We ran HISS + one-dimensional multiphonon theory with HSE06 coupling on a tin–hydrogen defect pair (Sn(Hf)–H(i)) in baddeleyite-type HfO2 (net magnetization 0 μB (q = -1), 1 μB (q = -2), metastable geometry for q = -2) (remark: one charge is never the lowest (negative U); the pair isn't bound at some charges; such values missed their lab check badly, and real capture can be far faster) and found that its direct nonradiative multiphonon electron capture cross section at T = 300 K, initial charge state -1 is 9e-18 cm².
We ran HISS + one-dimensional multiphonon theory with HSE06 coupling on a fluorine–hydrogen defect pair (F(O)–H(i)) in corundum (Al2O3) (net magnetization 1 μB (q = -1), 0 μB (q = -2), metastable geometry for q = -1) (remark: one charge is never the lowest (negative U); it has rearranged away from the named sites; such values missed their lab check badly, and real capture can be far faster) and found that its direct nonradiative multiphonon electron capture cross section at T = 300 K, initial charge state -1 is 1.2e-16 cm².
When a nitrogen–vacancy defect pair (N(C)–V(Si)) in 4H-SiC (hk pair with h on the C sublattice and k on the Si sublattice, net magnetic moment 1 μB when the charge is -2 and 0 μB when it is -3) is calculated with HSE06 + one-dimensional multiphonon theory (remark: such values missed their lab check badly, and real capture can be far faster), the direct nonradiative multiphonon electron capture cross section at T = 300 K, initial charge state -2 is 7e-20 cm², the direct nonradiative multiphonon electron capture cross section at T = 150 K, initial charge state -2 is 6.4e-21 cm², the direct nonradiative multiphonon electron capture cross section at T = 450 K, initial charge state -2 is 2e-19 cm², the electron trapping coefficient at 300 K via direct multiphonon emission, trap charge state -2 prior to capture is 1.4e-12 cm³/s and the thermal activation energy of σn near 300 K, electron capture at q = -2 is 0.07 eV.